{"compound": "(101) surface of α-cristobalite SiO2 with a single-silanol density of 4.9 nm⁻²", "system": "O atom (in C13H17HfO4; bonded to C and O; one of 2 alike) of the adsorbed product of the step O-Hf(MeCp)2(OMe)* + O3 → O-Hf(MeCp)(OMe)(MeCpO3)* (earlier: Hf(MeCp)2Me(OMe) binds at O-H and loses Me as CH4), areal coverage of 0.61 per square nanometer", "method": "r2SCAN on r2SCAN+rVV10 geometries", "remark": "the product may have lower forms", "Bader charge of O (ground state) [e]": -0.55, "range of the initial-state O 1s shifts over the like atoms (highest less lowest) [eV]": 0.25}
{"compound": "bare m-HfO2(-111) surface", "system": "surface O atom (bonded to 3 Hf, and to Mo of the adsorbate; 0.4 Å below the adsorbate-free surface's top heavy atom) beside reacted MoF6 (split into F5Mo (on Hf and O) and F (on Hf)), areal coverage of 0.76 per square nanometer", "method": "r2SCAN on r2SCAN+rVV10 geometries", "remark": "other products may be lower", "Bader charge of O (ground state) [e]": -1.28, "Bader charge of O (with the core hole, counting its charge) [e]": -0.82}
{"compound": "pristine am-Al2O3 surface", "system": "surface O atom (bonded to 2 Al, and to Si of the adsorbate; 0.3 Å below the adsorbate-free surface's top heavy atom; one of 2 alike) beside reacted SiCl4 (split into Cl2Si (on O) and 2 × Cl (on Al)), areal coverage of 0.90 per square nanometer", "method": "r2SCAN on r2SCAN+rVV10 geometries", "remark": "one small patch, and a learned potential made the glass; other products may be lower", "Bader charge of O (ground state) [e]": -1.66, "Bader charge of O (with the core hole, counting its charge) [e]": -0.97}